{"compound": "HfNCl3* → HfNCl2* + Cl* on Hf/N-terminated HfN(100)", "method": "harmonic transition-state theory on rev-vdW-DF2", "remark": "this method missed its lab check on barriers; the program warned about an electronic state", "log10(k_f/s⁻¹) at 200 °C": 6.2, "log10(k_f/s⁻¹) at 300 °C": 7.4, "log10(k_f/s⁻¹) at 400 °C": 8.2, "log10 of the reverse rate coefficient in s⁻¹ per surface site at 300 °C, for unit coverages of the reacting species": 10.0}
{"compound": "amorphous SiO2 with 4.1 OH per nm²", "system": "C atom (in a molecule with no bond to the surface; bonded to 2 H, C and S) of intact adsorbed BuSH, coverage 0.69 per nm²", "method": "r²SCAN ΔSCF on r²SCAN+rVV10 geometries", "remark": "its lab check passed, but had no case like this; one small patch, and a learned potential made the glass; the surface is metastable, as it has a lower form", "C 1s core-level binding energy (CLBE, from the surface's pre-adsorption vacuum level, aligned to one measured peak) [eV]": 291.31}
{"compound": "CH2CH2OH adsorbed on Co(0001)", "method": "RPBE//rev-vdW-DF2", "remark": "the same calculation in rev-vdW-DF2 missed its lab check", "formation energy (gas-phase references: CH4, H2O, H2) [eV]": 2.95}
{"compound": "the transition state of the gas-phase reaction NH3 + Si(OH)3(Si(OH)3) → SiH(OH)3 + Si(OH)3(NH2)", "system": "singlet path, step 1 of 2; second reactant: a molecular model of an oxygen vacancy, which is an Si-Si bond; surface modeled: silica", "method": "ωB97X-D3(BJ)", "remark": "another of the model's groups binds in the highest saddle, which may lie too low", "magnitude of the imaginary wavenumber [cm-1]": 129, "r(H–O) for the extra bond linking the two reactants [angstrom]": 1.72, "Mayer bond order of the extra hydrogen–oxygen bond connecting the two reactant fragments": 0.13, "total Hirshfeld charge of the reactant 1 fragment [e]": 0.36}
{"compound": "C6* ring-to-chain transformation on the (0001) surface of ruthenium", "system": "chain-C6: a chain of bare carbon atoms, ring-C6: a ring of bare carbon atoms", "method": "harmonic transition-state theory on r²SCAN+rVV10//rev-vdW-DF2", "remark": "the same calculation in rev-vdW-DF2 missed its lab check on barriers", "log10(k_f/s⁻¹) at 200 °C": 5.9, "log10(k_f/s⁻¹) at 300 °C": 7.3, "log10(k_f/s⁻¹) at 400 °C": 8.3, "log10 k_b(300 °C) in s⁻¹, backward reaction": -1.2}
{"compound": "a-InGaZnO4 (cooling rate 3 K/ps)", "system": "O atom (bonded to 2 Ga and 1 Zn at 1.86 to 2.04 Å), melt-quench model no. 5, without defects", "method": "r²SCAN with semicore states", "remark": "such values missed their lab check; a learned potential made the glass", "C_Q(¹⁷O) [MHz]": -4.56}
{"compound": "gas-phase dissociative ionization e⁻ + n-C6H14 → nBu + C2H5⁺ + 2 e⁻", "system": "parent molecule: hexane", "method": "PBE0-D3(BJ)//ωB97X-D3(BJ)", "thermochemical threshold E_th(0 K) [eV]": 11.74}
{"compound": "gaseous InMe2Et⁺", "system": "doublet, cation of: ethyldimethylindium", "method": "ωB97X-D3(BJ)", "In partial atomic charge (Hirshfeld) [e]": 0.78, "q_Hirshfeld per Me ligand [e]": -0.02, "Hirshfeld partial charge on the ethyl (Et) ligand [e]": 0.27, "Hirshfeld ρ_s(In)": 0.14, "Hirshfeld fragment spin population per methyl ligand": 0.04, "Hirshfeld spin on the Et ligand": 0.79}
{"compound": "amorphous indium gallium zinc oxide with an atomic ratio of In:Ga:Zn = 1:4:1", "system": "Ga atom (bonded to 4 O at 1.82 to 1.85 Å), melt-quench model no. 1, without defects", "method": "HSE06 on r²SCAN geometries", "remark": "such values missed their lab check; a learned potential made the glass", "C_Q(⁷¹Ga) [MHz]": 20.3}
{"compound": "t-phase HfO2 (space group P42/nmc) with 25 cation% Ce", "system": "zero stress, one Hf24Ce8O64 special quasirandom structure (SQS)", "method": "PBEsol", "remark": "the same calculation in r2SCAN+rVV10 missed its lab check; the tetragonal cell is distorted, and is tetragonal only on average; the cell is held, and may deform if free; linear only in small fields; functionals disagree widely", "mean strain-clamped static permittivity, electronic plus ionic": 66.2, "smallest principal static relative permittivity, strain-clamped": 26.6, "ε_2^S (static, ε_1^S ≤ ε_2^S ≤ ε_3^S, principal values)": 69.1, "largest principal static relative permittivity ε^S": 103.0}
{"compound": "initially bare MgO(100) after substitution of 0.7 O per nm², each by 2 Br", "system": "1.41 nm² slab cell", "method": "r²SCAN+rVV10", "highest occupied state of the slab's upper half relative to the vacuum level [eV]": -5.78, "E_LUMO − E_vac for the upper half of the slab [eV]": -1.92}
{"compound": "the aqueous cleavage of the Ge-H bond of Ge(SiH3)2(OH)-H (a cluster model of SiGe) by HF2⁻", "system": "3 further explicit waters, etchant at 1 mol/L, direct path with no adduct", "method": "ωB97M-V/C-PCM//B3LYP-D4", "remark": "this method missed its lab check; ωB97M-V's barriers for Ge and SiGe are far above those from measured etch rates", "effective activation Gibbs energy at 25 °C (maximum rise above the lowest preceding minimum, reactants included) [kJ mol⁻¹]": 110.7, "base-10 logarithm of the per-bond Eyring rate in s⁻¹ at 25 °C and an etchant concentration of 1 mol L⁻¹": -6.6}
{"compound": "aniline adsorbed on Si(100)-(2×1), with one H on each dimer atom", "system": "molecular adsorbate, areal density 0.85 nm⁻²", "method": "r²SCAN+rVV10", "remark": "not checked against measurements", "adsorption energy, negative when adsorption is favourable [eV]": -0.38}
{"compound": "amorphous oxide of In and Zn in the atomic ratio 1:3", "system": "Zn atom (with a share of the trapped electrons; neighbours O at 1.94 and 2.10 Å; nearest metal Zn at 2.40 Å; 4.4 Å from the defect) at an O vacancy holding one H (charge -1; as H on metal; the missing O was bonded to 2 In and 2 Zn; nearest metals Zn at 1.8 Å, In at 2.0 Å, In at 2.3 Å, Zn at 2.4 Å and Zn at 3.3 Å)", "method": "r²SCAN ΔSCF", "remark": "not checked against measurements; a learned potential made the glass; it may ionize in a larger cell; metals trap two of the electrons, and in HSE06 such forms are almost never as stable as charge +1; without the cell's charged background, about 0.2 eV higher per unit of positive charge", "Zn 2p core-level binding energy shift relative to the Zn average in the defect-free film [eV]": 0.23}
{"compound": "Si(110):Cl", "system": "neutral In atom on Si's site, in-plane supercell area 1.25 nm²", "method": "rev-vdW-DF2//r²SCAN+rVV10", "remark": "r2SCAN+rVV10 missed its lab check; includes the strain of a crowded layer", "E_seg(6→surface), negative = favourable [eV]": -0.25, "segregation energy from the sixth atomic layer to the second atomic layer, negative if favourable [eV]": -0.10, "total-energy difference E_3rd layer − E_6th layer [eV]": -0.10, "energy change on moving the atom from the sixth to the fourth layer [eV]": -0.07, "segregation energy from the sixth atomic layer to the top atomic layer, with that site's Cl gone to the gas as ½ Cl2 (negative if favourable) [eV]": 0.83}
{"compound": "pseudomorphic aluminum on gold (100)", "method": "RPBE", "remark": "the same calculation in r2SCAN+rVV10 missed its lab check on wetting", "formation energy per atom of monolayer 1 relative to the unstrained bulk metal (negative = wetting) [eV]": -0.10, "energy per atom to add ML 2, referenced to strain-free bulk metal [eV]": -0.12, "energy per atom to add ML 3, referenced to strain-free bulk metal [eV]": 0.07, "γ(1 ML/substrate) − γ(bare substrate), with μ_metal = E_bulk [J/m2]": -0.19, "binding energy per atom of the first monolayer relative to free atoms (positive = bound) [eV]": 3.26, "overlayer-to-subsurface energy difference per atom, E_sub − E_surf, for the first ML capped by one substrate layer [eV]": -0.84}
{"compound": "rutile TiO2 with 2 Al for Ti and 1 O vacancy in 8 formula units", "system": "lowest arrangement found, (101) film at +2% biaxial strain, space group P1", "method": "r²SCAN+rVV10", "remark": "not checked against measurements", "oxygen character of the valence-band-edge states": 0.97, "fractional contribution of titanium to the conduction band edge": 0.89, "fractional contribution of oxygen to the conduction band edge": 0.09}
{"compound": "amorphous oxide of Ga and Zn in the atomic ratio 2:1", "system": "Ga atom (bonded to 4 O at 1.83 to 1.85 Å), melt-quench model no. 1, without defects", "method": "r²SCAN with semicore states", "remark": "such values missed their lab check; a learned potential made the glass", "C_Q(⁷¹Ga) [MHz]": -11.9}
{"compound": "the reaction SiHCl3* → SiCl3* + H* on Si-terminated C54-TiSi2(111)", "method": "harmonic transition-state theory on RPBE//rev-vdW-DF2", "remark": "an earlier saddle may be higher; only an estimate, as no saddle converged", "log10 of the reverse rate coefficient in s⁻¹ per surface site at 300 °C, for unit coverages of the reacting species": 7.7, "log₁₀ of the surface reaction probability per collision from the gas phase at 300 °C": -8.2}
{"compound": "otherwise clean Ge(001)-2×1, strained by +1.5% in its plane", "system": "reaction Cl* + H* → HCl(g) (recombinative desorption) at the two atoms of one dimer (Ge-Cl and Ge-H), 2.64 nm² cell", "method": "transition-state theory on HSE06-D3(BJ)//r²SCAN+rVV10", "remark": "r2SCAN+rVV10 missed its lab check on barriers; the products lie above the transition state", "log k (base 10, s⁻¹), 300 °C": -0.7, "log k (base 10, s⁻¹), 400 °C": 1.4, "log k (base 10, s⁻¹), 500 °C": 2.9}
{"compound": "bare (100) face of TiN", "system": "reaction NMe3 → C3H8N* + H* (by C-H scission, with the H going to the surface's N; NMe3 = trimethylamine), in-plane cell area 1.16 nm²", "method": "RPBE//r²SCAN+rVV10", "remark": "r2SCAN+rVV10 missed its lab check on barriers", "activation barrier relative to the adsorbed state [eV]": 1.64, "transition-state level, with the zero of energy at the separated reactants [eV]": 1.72}
{"compound": "the aqueous equilibrium [VO(H2O)5]²⁺ + F⁻ ⇌ [VOF(H2O)4]⁺ + H2O", "method": "ωB97M-V/SMD//B3LYP-D4 with 12 explicit outer waters", "remark": "this method missed its lab check; the method's mean absolute error on like measurements is 1.8 log units; a structure keeps a stray imaginary mode", "log K for binding at 25 °C": 5.3, "standard Gibbs free energy change for the reaction at 25 °C [kJ mol⁻¹]": -30.2}
{"compound": "SiH3(NEt2) adsorbed on hydroxylated monoclinic ZrO2(-111), with 4.5 bridging OH per nm²", "system": "molecular adsorbate, areal density 0.75 nm⁻²", "method": "HSE06-D3//r²SCAN+rVV10", "remark": "not checked against measurements; a bond of the surface opens", "adsorption energy, negative when adsorption is favourable [eV]": -2.27}
{"compound": "Pd2Si", "space_group": "P-62m", "system": "hydrogen interstitial migration, over-barrier hopping only, along the fastest axis, (001) in-plane", "method": "r²SCAN + harmonic transition-state theory", "remark": "not checked against measurements", "log10 of the diffusion coefficient in m²/s at 100 °C": -9.4, "log10 of the diffusion coefficient in m²/s at 400 °C": -8.3, "log10 of the diffusion coefficient in m²/s at 800 °C": -7.8, "diffusion activation energy Q (from the slope of the Arrhenius plot at 400 °C) [eV]": 0.17, "common logarithm of the diffusion frequency factor D₀ in m²/s at 400 °C": -7.0}
{"compound": "F_S substitution with a neighbouring V_S on the far side of free-standing 1L 2H-MoS2", "method": "r²SCAN+rVV10", "remark": "such values missed their lab check", "(0/+1) level relative to the valence band maximum [eV]": 0.61, "(0/+1) level's depth below the conduction band minimum [eV]": 1.16, "defect level ε(+1/0) with respect to the vacuum level [eV]": -5.55, "(-1/0) level relative to the valence band maximum [eV]": 1.67, "(-1/0) level's depth below the conduction band minimum [eV]": 0.09, "defect level ε(0/-1) with respect to the vacuum level [eV]": -4.49}
{"compound": "bcc Mo", "system": "v_Mo–Mn_Mo center, at the lowest point of the migration energy curve", "method": "r²SCAN", "remark": "a rival form or path lies close; the same calculation in PBEsol missed its lab check", "P_min, lowest principal value of the elastic dipole tensor P_ij (P > 0 for expansion) [eV]": -12.6, "intermediate eigenvalue of the elastic dipole tensor (positive for lattice expansion) [eV]": -11.7, "elastic dipole tensor, max. principal value (> 0 for expansion) [eV]": -11.7}
{"compound": "SiF3-N(SiH3)2 cluster model of silicon nitride at the third transition state of Si–N cleavage by OH⁻(aq)", "system": "3 further explicit waters, etchant at 1 mol/L, associative path; at this point: Si-N breaks and 2 H transfers", "method": "ωB97M-V/SMD//B3LYP-D4", "Si–N(leaving group) Wiberg bond index": 0.46, "IAO partial charge of the central Si [e]": 1.91, "net atomic charge of the leaving N from IAO population analysis [e]": -1.20}
{"compound": "4H-SiC", "system": "Cu_Si center, 4H polytype, charge -1, spin 1, on the hexagonal site of Si, about C3v symmetry, nucleus: Si with 4 C at 1.85 to 1.90 Å, 3.06 Å from the atom with the most spin, mean of 6 alike", "method": "DD-PBE0 on HSE06 geometries", "remark": "not fully relaxed; the isotropic part lacks core polarization", "isotropic ²⁹Si hyperfine parameter A_iso [MHz]": 4.32, "²⁹Si dipolar hyperfine coupling T (A∥ = a_iso + 2T) [MHz]": -0.66}
{"compound": "gas-phase ion-pair formation e⁻ + AsH2Me → AsHMe⁺ + H⁻ + e⁻", "method": "r²SCAN-D4//ωB97X-D3(BJ)", "remark": "not checked against measurements", "thermochemical threshold E_th(0 K) [eV]": 11.01}
{"compound": "WO2Cl on the (110) surface of tungsten", "method": "detailed balance with unit sticking on r²SCAN+rVV10//rev-vdW-DF2", "remark": "the same calculation in rev-vdW-DF2 missed its lab check on binding energies", "log10 k_des(200 °C) in s⁻¹": -42.2, "log10 k_des(300 °C) in s⁻¹": -31.6, "log10 k_des(400 °C) in s⁻¹": -24.2}
{"compound": "corundum-type Ga2O3", "system": "B_Ga center, neutral, B relaxed off-center", "method": "PBEsol", "d(B–O) for the 3 closest O neighboring B or its starting site [angstrom]": 1.42, "B–O stretching force constant for the 3 nearest O atoms among the neighbors of B and of its initial site [eV/Å²]": 16.8, "B–O distance (4th to 6th nearest O among the neighbors of B and of its initial site) [angstrom]": 2.85, "B–O stretching force constant for the 4th to 6th nearest O among the neighbors of B and of its initial site [eV/Å²]": -0.9}
{"compound": "the reaction C2H2* → CHC* + H* on Si-terminated CoSi2(111)", "method": "rev-vdW-DF2", "remark": "this method missed its lab check", "activation energy from the adsorbed reactant [eV]": 1.73, "transition-state energy referenced to the vapor-phase reactant [eV]": -0.76}